- one Pt adatom on free-standing monolayer 1H-MoS2 with a 21.8° pentagon/heptagon tilt grain boundary (S-S bonded), at the top of the penetration barrier: r²SCAN+rVV10 sheet deformation energy 1.96 eV
- one Mn atom on free-standing pristine monolayer h-BN, at 4% biaxial tension, at the transition state for passing through: r²SCAN+rVV10 sheet deformation energy 9.04 eV
- isolated neon atom on freestanding graphene with a one-ring, six-atom nanopore whose 6 rim carbons are replaced by oxygen, permeation TS: r²SCAN+rVV10 deformation energy E_def of the sheet 0.00 eV, total spin magnetic moment 0.00 μ_B
- single Ti atom on suspended single-layer GaSe with one V_Se in the top face, at the top of the penetration barrier: r²SCAN+rVV10 sheet deformation energy 3.66 eV
- Hf adatom on a free-standing 1H-MoS2 monolayer with a V_S2 column vacancy (top and bottom S of the same column missing), at the top of the penetration barrier: r²SCAN+rVV10 sheet deformation energy 5.39 eV
- one Ag atom on suspended single-layer 1H-TaS2 with one O substituting for S on the upper side, at the top of the penetration barrier: rev-vdW-DF2 sheet deformation energy 3.94 eV
- one V atom on free-standing graphene with a divacancy whose 4 rim atoms are each terminated by one H, at the top of the penetration barrier: r²SCAN+rVV10 sheet deformation energy 1.94 eV
- single Mg atom on freestanding 1T-TiS2 monolayer with two S vacancies at nearest sites on opposite faces, at the top of the penetration barrier: r²SCAN+rVV10 sheet deformation energy 1.70 eV
- one Li atom on unsupported monolayer h-BN with one missing N atom, at the top of the penetration barrier: r²SCAN+rVV10 sheet deformation energy 2.89 eV
- one silver atom on an unsupported, defect-free monolayer of 1H-WS2, at the top of the penetration barrier: r²SCAN+rVV10 sheet deformation energy 8.39 eV
- one Ir atom on free-standing monolayer 1H-NbS2 with one S vacancy in the upper face, at the transition state for passing through: rev-vdW-DF2 sheet deformation energy 2.81 eV
- one Li atom on free-standing monolayer 1H-MoSe2 with one Se vacancy in the upper face, at the transition state for passing through: r²SCAN+rVV10 (remark: the top is a crossing of two electronic states) sheet deformation energy 2.15 eV
- one Zn atom on a free-standing trigonal-prismatic (1H) MoS2 monolayer missing one S atom from its upper face, at the top of the penetration barrier: r²SCAN+rVV10 sheet deformation energy 5.76 eV
- one Fe atom on free-standing pristine monolayer 1T-SnS2, at the transition state for passing through: r²SCAN+rVV10 sheet deformation energy 3.30 eV
- one potassium atom on an unsupported, defect-free monolayer of 1H-MoS2, at the top of the penetration barrier: r²SCAN+rVV10 sheet deformation energy 8.27 eV
- lone ruthenium atom on a free-standing one-layer 1T-PtS2 membrane with one missing S atom in the top face, at the top of the penetration barrier: r²SCAN+rVV10 sheet deformation energy 4.81 eV
- one Na atom on free-standing monolayer h-BN with a 21.8° tilt boundary of pentagons and heptagons, with B-B bonds, at the transition state for passing through: r²SCAN+rVV10 sheet deformation energy 7.64 eV
- lone K atom on a substrate-free pristine 1T-ZrS2 single layer, at the top of the penetration barrier: r²SCAN+rVV10 sheet deformation energy 4.34 eV
- one palladium atom on an unsupported, defect-free monolayer of 1H-MoS2, at the top of the penetration barrier: r²SCAN+rVV10 (remark: the top is a crossing of two electronic states) sheet deformation energy 7.19 eV
- lone magnesium atom on a free-standing one-layer 1T-SnS2 membrane with one missing S atom in the top face, at the top of the penetration barrier: r²SCAN+rVV10 sheet deformation energy 1.92 eV
- one Ni atom on free-standing monolayer 1H-WSe2 with one Se vacancy in the upper face, at the transition state for passing through: r²SCAN+rVV10 (remark: the path crosses beside the opening) sheet deformation energy 2.06 eV
- single Au adatom on a free-standing pristine GaS monolayer, at the top of the penetration barrier: r²SCAN+rVV10 sheet deformation energy 3.67 eV
- lone tantalum atom on a free-standing one-layer 1T-TiS2 membrane with one missing S atom in the top face, at the top of the penetration barrier: r²SCAN+rVV10 sheet deformation energy 4.63 eV
- one Fe atom on free-standing nanoporous graphene with a F-terminated one-ring pore (6 C atoms removed, 6 rim atoms each bonded to one F), at the top of the penetration barrier: r²SCAN+rVV10 sheet deformation energy 1.99 eV